Calculated properties

crystal	system	functional	remark	quadrupole coupling C_Q of ¹⁷O [MHz]
amorphous InGaZnO4	O atom (bonded to 1 In, 1 Ga and 2 Zn; 2.60 Å from the defect) at interstitial H (charge -1; as H on metal; nearest metals Ga at 1.6 Å, In at 2.5 Å, In at 2.8 Å, In at 3.1 Å and Ga at 3.2 Å)	HSE06 on r²SCAN geometries	such values missed their lab check; a learned potential made the glass; usually not the lowest form at this charge; the sign means little, as η is near 1	-2.01